DFT results

## SrLaON [R3m]
r2SCAN meta-GGA results
remark: without LO-TO splitting
highest-frequency Γ mode without LO–TO splitting: 470 1/cm

## monoclinic Ta2La5O12 [C2/m]
r2SCAN meta-GGA results
remark: without LO-TO splitting
highest-frequency Γ mode without LO–TO splitting: 725 1/cm